Calculations on the reaction O-Ni(C5H5)* + H2 → O-NiH* + CpH (co-reactant's ligand exchange; following O-H* + NiCp2 → O-Ni(C5H5)* + CpH; the grafted Ni is bonded to one O of the surface) on OH-terminated α-cristobalite SiO2(101), 4.9 single SiOH/nm² (1.63 nm² cell) with r2SCAN+rVV10 yield a product-state bond length of the newly formed Ni–H bond of 1.52 Å. Calculations on an ordered monolayer of C6H6O (R-OH → RO* + H*, R = phenyl, H* on a surface anion) on unfunctionalized MgO(100) with BEEF-vdW on rev-vdW-DF2 geometries (remark: this kind of calculation missed its lab check; at one density or more, protons moved, so the layer isn't quite the equation's product) yield a coverage Γ of lowest E per molecule (tested at 3.25, 3.79 and 4.55) of 3.25 molecules/nm². Calculations on a Mg atom occupying a Si lattice site adjacent to a P atom occupying a C lattice site in 4H-silicon carbide (4H polytype, charge 0, spin 1/2, on the quasi-cubic site of C and the quasi-cubic site of Si, about Cs symmetry, nucleus: Mg with 4 C at 2.03 to 2.53 Å and 1 P at 2.34 Å, part of the defect, 2.13 Å from the atom with the most spin) with DFT-HSE06 (remark: the isotropic part lacks core polarization) yield a ²⁵Mg A-tensor eigenvalue closest to zero of -4.20 MHz, a ²⁵Mg HFC principal component Aii (middle in magnitude) of 5.23 MHz and a magnesium-25 hyperfine interaction along the principal axis of strongest coupling of 5.39 MHz. Calculations on the cleavage reaction N2H4(a) → 2 NH2(a) on the CH2CHCH2-covered Ir(111) facet (2.9 CH2CHCH2 per square nanometre) (1.03 nm² cell) with RPBE//rev-vdW-DF2 (remark: the layer rearranges into a higher form than its reference, and a lower one may exist; any barrier to entering the layer is left out) yield a transition-state energy referenced to the vapour-phase reactant of 0.54 eV. Calculations on Si on Al's site in alpha-Al2O3 in R-3c (net spin 1 μB at charge 0 and 0 μB at charge -1, in a metastable form at charge 0) with DFT-r2SCAN (remark: it has rearranged away from the named sites; one charge is never the lowest (negative U); such values missed their lab check) yield an E(q = 0, Req of q = -1) − E(q = 0, Req of q = 0) of 1.94 eV, a Huang–Rhys factor S for relaxation in charge state 0 from the geometry of charge state -1 of 30, an effective phonon energy ħΩ in charge state 0, along the 0/-1 configuration coordinate of 59 meV, an E(q = -1, Req of q = 0) − E(q = -1, Req of q = -1) of 1.96 eV, a Huang–Rhys factor S for relaxation in charge state -1 from the geometry of charge state 0 of 26 and an effective phonon energy ħΩ in charge state -1, along the 0/-1 configuration coordinate of 69 meV. With RPBE ΔSCF on r2SCAN+rVV10 geometries, we obtain for a C atom (bonded to 2 H, C and Ru, and to W of the surface) of intact adsorbed RuCpEt(CO)2 on clean W(110) (coverage 0.88 per nm²) (remark: not checked against measurements) a core-level C 1s binding-energy shift (relative to C bonded to 2 H, C and Ru in gaseous RuCpEt(CO)2, after adding the adsorbate-free surface's work function) of -0.64 eV. Calculations on an O atom (bonded to 3 In; 3.23 Å from the defect) at an O vacancy holding one H (charge -1; as H on metal; the missing O was bonded to 3 In and 1 Ga; nearest metals Ga at 1.9 Å, In at 2.4 Å, In at 2.6 Å, In at 2.7 Å and In at 3.1 Å) in amorphous indium-gallium oxide (1:1 In:Ga) with HSE06 on r2SCAN geometries (remark: such values missed their lab check; a learned potential made the glass; it may ionize in a larger cell; metals trap two of the electrons, and in HSE06 such forms are almost never as stable as charge +1; includes a lasting rearrangement of the glass) yield a ¹⁷O C_Q of 5.04 MHz. Calculations on a Si atom occupying a Hf lattice site adjacent to a Si atom occupying a Hf lattice site in polar orthorhombic hafnium oxide in Pca21 (charge -2, C1 symmetry, local vibrational mode: the 7th highest of 7) with DFT-r2SCAN (remark: its lab check passed, but had no case like this; may lie within the host's longitudinal optical band) yield an isotopic shift of the harmonic frequency on replacing both ²⁸Si atoms of the defect with ³⁰Si of -4.4 1/cm. With r2SCAN+rVV10, we obtain for an N atom (bonded to 2 C and Ta, and to Mo of the surface; one of 2 alike) of intact adsorbed Ta(NtBu)(NEt2)3 on bare Mo(110) (coverage 0.65 per nm²) a shortest N–C bond length of 1.47 Å, a maximum bond distance r_max(N–C) of 1.48 Å, a bond length d(N-Ta) of 2.33 Å, a N–Mo bond length to the surface of 2.21 Å and a vertical distance above the highest heavy atom of the adsorbate-free surface of 2.4 Å. With r2SCAN+rVV10//rev-vdW-DF2, we obtain for the reaction SiH3CH3* → CH3* + SiH3* on Ni/Si-terminated NiSi(111) precovered with 6.9 Cl per nm² (1.16 nm² cell) (remark: the same calculation in rev-vdW-DF2 missed its lab check on clean surfaces' barriers; the layer rearranges into a higher form than its reference, and a lower one may exist; the barrier may be too high, as the path starts above the reactants' lowest state; the saddle has no imaginary mode on a rigid slab) an ETS − E(separately adsorbed products) of 2.33 eV. Calculations on a gain peak (mostly the C-O stretch of CO bonded to Ru) in the infrared difference spectrum (after less before, reacting groups only, field normal to the surface, 20 cm-1 line width) of the step Ni(CO)4 → Ni(CO)3* + CO* on bare Ru(0001) (1.0 nm² cell) with r2SCAN+rVV10 (remark: such values missed their lab check in r2SCAN+rVV10; the product may have lower forms) yield a harmonic vibrational frequency of 2027 1/cm. With r2SCAN+rVV10, we obtain for Mg-doped wurtzite BeO with Mg on 4.17% of cation sites (stress-free, one quasi-random Be46Mg2O48 cell, lowest unconstrained path found for polarization reversal in 48 formula units) (remark: not checked against measurements) a polarization reversal barrier of 52.3 meV per formula unit. Calculations on Ga-site Si at the Ga-core Frank partial dislocation of vacancy character in gallium arsenide (GaAs) in F-43m (Burgers vector 1/3⟨111⟩, line along ⟨110⟩, fault plane (111), lowest core structure found, one defect per 16.0 Å of line) with HSE06 on r2SCAN geometries (remark: not checked against measurements) yield a ground-state charge of the core-segregated defect with EF at the middle of the band gap of 1 e and a lowest-formation-energy charge state in the bulk crystal, EF at midgap of 1 e. Calculations on a neutral Sn atom on C's site in H-covered diamond (110) surface (1.07 nm² cell) with HSE06-D3(BJ)//r2SCAN+rVV10 (remark: r2SCAN+rVV10 missed its lab check; includes a rearrangement of the surface) yield a surface segregation energy from the fifth atomic layer (negative if favorable) of -7.32 eV, a segregation energy from the fifth to the second atomic layer (negative if favourable) of -2.86 eV, a fifth-to-third atomic layer segregation energy ΔE_seg (negative when energetically favored) of -0.64 eV and an energy of segregation from the 5th to the 4th atomic layer (negative when favoured) of -0.14 eV. Calculations on S-on-O substitution near the interface between an amorphous Al2O3 overlayer and a MoS2 monolayer (6.6 Å into the amorphous Al2O3 from interface 1, at a site bonded to 3 Al) with HSE06+D3(BJ) (remark: one site in one model; a metastable level; includes a wider rearrangement of the stack; this method missed its lab check; includes rebonding) yield a ΔQ (+2/+1) of 20.3 amu^½ Å. With r2SCAN ΔSCF, we obtain for As on C's site next to Mg on C's site in C in Fd-3m (charge +1, atom: As with 6 C at 1.86 to 2.32 Å and 1 Mg at 2.21 Å, part of the defect) (remark: such values missed their lab check; one k-point can split like atoms by about 0.3 eV) an As 3d XPS chemical shift vs. As on the C site (q = +1) of -0.89 eV, an initial-state term of ΔEB(As 3d) (reference: As on the C site, defect charge +1) of -0.43 eV and a final-state relaxation contribution to the As 3d BE shift (reference: As on the C sublattice at charge +1) of -0.46 eV. Calculations on the step running along the [0001] direction on the (10-10) facet of cobalt (Co) in P63/mmc (unreconstructed, terrace ending in a close pair of planes, one layer high, from the vicinal (3-1-20) surface with terraces 6.1 Å wide, second lowest-energy edge termination in PBEsol, whose least coordinated atom is Co with 5 neighbours) with DFT-PBEsol yield a reduction in step energy per period due to relaxation of 128 meV, a broken-bond count per step-edge repeat length (terrace contribution subtracted, neighbour cut-off 2.92 Å) of 5, a period along the step edge of 3.96 Å and a ledge height of 2.13 Å. With RPBE + defect scattering theory, we obtain for a Re interstitial defect adjacent to a missing Co atom in cobalt disilicide (CoSi2) in Fm-3m (in a hole beside the vacant site) (remark: not checked against measurements) a dilute-limit defect resistivity per at.% of 22.7 μΩ cm per at.%. With DFT (LDA), we obtain for cation-codoped polar orthorhombic HfO2 containing Ba (6.25% of cation sites) and W (6.25% of cation sites) (stress-free, one quasi-random Hf28Ba2W2O64 cell, single domain, axis 1 the long one and 3 along the polarization as counted from fluorite) (remark: not checked against measurements) an e33 of -1.78 C/m2, an e31 of -1.87 C/m2, an e32 of -1.30 C/m2, an e15 of -0.18 C/m2 and an e24 of 0.76 C/m2. With DFT-r2SCAN, we obtain for an O atom (bonded to 2 In and 1 Ga; 2.46 Å from the defect) at interstitial H (charge -1; as a hydroxyl; nearest metals Ga at 2.4 Å, In at 2.6 Å, Ga at 2.7 Å, Ga at 2.9 Å and Ga at 2.9 Å) in amorphous In-Ga oxide (In:Ga = 1:5) (remark: such values missed their lab check; a learned potential made the glass; metals trap two of the electrons, and in HSE06 such forms are almost never as stable as charge +1) a ¹⁷O C_Q of 4.97 MHz and a quadrupolar asymmetry parameter ηQ of 0.68. With DD-r2SCAN, we obtain for a substitutional Ga atom adjacent to a substitutional Te atom in diamond cubic silicon in Fd-3m (net spin 0 μB at charge +1 and 1 μB at charge 0) (remark: depends on the cell's size; such barriers missed their lab check, and real ones can be far lower) an activation barrier for capture of an electron at charge +1, Marcus model of 0.08 eV. Calculations on the reaction NiCl2* → NiCl* + Cl* on Al/Ni-terminated NiAl(110) precovered with 12.8 Al per nm² (0.94 nm² cell) with rev-vdW-DF2 (remark: this method missed its lab check on clean surfaces' barriers; it may split as it lands) yield a transition-state energy relative to the adsorbed reactant of 0.62 eV. Calculations on Cr on In's site in InAlP2 in P-4m2 with DFT-HSE06 (remark: this method missed its lab check) yield a maximum stable charge state of 1 e. With PBEsol ΔSCF on r2SCAN+rVV10 geometries, we obtain for a surface Zn atom (bonded to 3 O, and to N of the adsorbate; 1.1 Å below the adsorbate-free surface's top heavy atom) beside the adsorbed product of the step O-Sn(NMe2)3* + H2O → O-Sn(NMe2)2(OH)* + HNMe2 (earlier: Sn(NMe2)4 binds at O-H and loses NMe2 as HNMe2) on hydroxylated wurtzite ZnO(0001), with 5.6 bridging OH per nm² (coverage 0.92 per nm²) (remark: its lab check passed, but had no case like this; the slab has an unscreened polarization field; the slab's own field lowers the top's lines by roughly 0.2 eV against the substrate's; the product may have lower forms) a ΔEB(Zn 2p3/2) relative to the substrate line of 0.21 eV. With RPBE//rev-vdW-DF2, we obtain for the reaction Si2Cl6* → 2 SiCl3* on Si-terminated NbSi2(10-12) precovered with 7.8 Cl per nm² (1.53 nm² cell) (remark: the surface itself rearranges; counts from the reactant's rearranged layer; the top may be too high, as its layer is in a higher form than the reactant's; only an estimate, as no saddle converged) a transition-state energy referenced to the vapour-phase reactant of 6.05 eV. With ωB97M-V//ωB97X-D3(BJ), we obtain for the gas-phase dissociative ionization e⁻ + HfBr(NMe2) → HfBr + NMe2⁺ (rearranged) + 2 e⁻ (remark: not checked against measurements; the spin-orbit correction may lower a closed shell slightly too much) a minimum energy thermochemically required for the reaction at 0 K of 9.82 eV. Calculations on an O atom (neighbours Ga at 1.86 Å (which has 4 O), Ga at 1.86 Å (5 O), Zn at 1.93 Å (4 O)) in a-InGaZnO4 cooled at a rate of 3 × 10¹² K/s (defect-free, quenched sample 6, 1 eV broadening, energy scale calibrated to ZnO's measured peak) with r2SCAN with a full core hole (remark: such values missed their lab check; a learned potential made the glass) yield an O K-edge absorption threshold (taken at a cross-section of 0.25 Mb) of 532.77 eV, a normalized first moment of the O K-edge XAS spectrum over 528–548 eV of 538.96 eV, an energy of the 1st of 2 peaks in the oxygen K-edge X-ray absorption spectrum of 535.5 eV and an energy of the 2nd of 2 maxima in the oxygen K-edge X-ray absorption spectrum of 542.4 eV. Calculations on zinc blende GaN with Mg on 18.8% of the cation sites and compensating vacancies on 6.25% of the N sites (stress-free, one quasi-random Ga39Mg9N45 cell) with HSE06 on r2SCAN+rVV10 geometries (remark: not checked against measurements) yield an energy above the wurtzite phase of 44.9 meV per formula unit. Calculations on an interstitial H atom near the interface of In0.5Ga0.5As strained in-plane to InP(001) (3.4 Å into the InP from interface 1, bonded to 1 P at charge +1, bonded to 1 In at charge -1) with TASK (remark: one site in one model; its depth differs with its charge; the same calculation in HSE06 missed its lab check) yield a U_eff (q = 0) of -0.72 eV. With RPBE on rescaled rev-vdW-DF2 geometries, we obtain for substitutional W on the Ti site 4.5 Å below the Si-terminated C49-TiSi2(021) surface (axes a < c < b) (remark: the same calculation in rev-vdW-DF2 missed its lab check on pure metals; the real surface would probably be partly covered by its own adatoms) an E_sub (W replacing Ti, solid W and Ti as references) of 1.46 eV. With RPBE on r2SCAN geometries, we obtain for W migration by the vacancy mechanism in ZrC in Fm-3m (on Zr's site, paired with a vacancy of Zr) (remark: not checked against measurements) an Eb(solute–vacancy), with Eb > 0 for attraction of 0.73 eV. With harmonic transition-state theory on optB88-vdW//rev-vdW-DF2, we obtain for the reaction AlH(CH3)Cl* → AlHCl* + CH3* on Al/Ru-terminated RuAl(110) (remark: the same calculation in rev-vdW-DF2 missed its lab check on barriers; only an estimate, as no saddle converged) a base-10 logarithm of the forward reaction rate constant in s⁻¹ at 200 °C of 8.9, a base-10 logarithm of the forward reaction rate constant in s⁻¹ at 300 °C of 9.5, a base-10 logarithm of the forward reaction rate constant in s⁻¹ at 400 °C of 9.8, a lg(k_rev/s⁻¹) at 300 °C, site-normalised, unit coverages of 9.6 and a log10 of the reactive sticking coefficient at 300 °C of 0.0.